First-principles data

DFT-r2SCAN run on AgTi4S8 (F-43m) finished: silver electric field gradient (Vzz) = 0.00 ×10²¹ V/m², titanium electric field gradient (Vzz) = 1.04 ×10²¹ V/m², EFG asymmetry (Ti) = 0.00, magnitude of CQ(Ti) = 6.22 MHz, highest NQR transition frequency for Ti = 1.33 MHz
DFT-r2SCAN run on Ni2Ru4Pt3 (C2/m) finished: density of states at the Fermi energy including spin-orbit interaction = 0.88 per eV per atom, spin-orbit-corrected cohesive energy E_coh = 5.42 eV/atom